Simulation summary

compound	symmetry	system	theory	remark	formation energy [eV]
AuYSi	#62	neutral interstitial hydrogen atom, 24-atom supercell, elemental reference states	DFT-PBEsol	-	-0.3
Zn₇CdSe₂Te₆	#25	neutral tellurium-site vacancy (site 3 of 4), 32-atom supercell, elemental reference states	DFT-r2SCAN	-	3.0
Pt₂Ca₃Ge₃	#11	neutral platinum self-interstitial, 32-atom supercell, elemental reference states	DFT-HSE06	doubtful: it includes the strain energy of another functional's geometry	0.4
Ga₄PAsSb₂	#160	neutral arsenic on the gallium site (next to 3 P and 1 Sb), 32-atom supercell, elemental reference states	vdW-DF-cx	doubtful: it includes the strain energy of another functional's geometry	1.7